Formula & Symmetry & System & Method & Remark & Result \\
\hline
CdSn2ZnO4 & P4mm & at 1.5 GPa & PBE+D3(BJ) & doubtful: the gap is so narrow that the bands may be inverted & orientationally averaged effective hole mass (harmonic average) 1.145 m0 \\
In$_{2}$GaAl$_{3}$P$_{2}$N$_{4}$ & No. 1 & - & HSE06@PBE & - & computed smallest valence-to-conduction band gap at the same k-point 2.377 eV \\